According to r2SCAN meta-GGA, Ce2ONSe (space group P3m1, No. 156) has a volume of 19.2 Å3/atom.
According to r2SCAN meta-GGA, Sr2NiGe2 (space group C2/m, No. 12) has a volume of 24.2 Å3/atom.
At the r2SCAN+U level, Rb3AcPu2O9 (space group C2, No. 5) shows a volume of 17.5 Å3/atom.
At the r2SCAN+rVV10 level, Cs2KBP2 (space group C2/m, No. 12) shows a volume of 34.6 Å3/atom.